According to HSE06 hybrid DFT, Tl$_{3}$Er$_{2}$TmTe$_{6}$ (No. 12) (remark: 4f levels left out) has a computed electronic band gap of 0.96 eV.

According to r2SCAN meta-GGA, BaAgF$_{4}$ (No. 63) has a computed electronic band gap of 0.00 eV.

At the HSE06 hybrid DFT level, Ca$_{2}$MnInO$_{5}$ (No. 4) shows a computed electronic band gap of 3.15 eV.

At the HSE06 hybrid DFT level, BaSrNi2As4 (Amm2) shows a computed electronic band gap of 0.00 eV.

At the HSE06 hybrid DFT level, Cs$_{2}$InAs (No. 38) shows a computed electronic band gap of 0.67 eV.

At the r2SCAN+rVV10 level, Cs$_{2}$SeCl$_{2}$F$_{4}$ (No. 139) shows a computed electronic band gap of 2.80 eV.

At the r2SCAN meta-GGA level, V$_{3}$InC (No. 63) shows a computed electronic band gap of 0.00 eV.

According to HSE06 hybrid DFT, KCuNiSe$_{3}$ (No. 11) has a computed electronic band gap of 0.00 eV.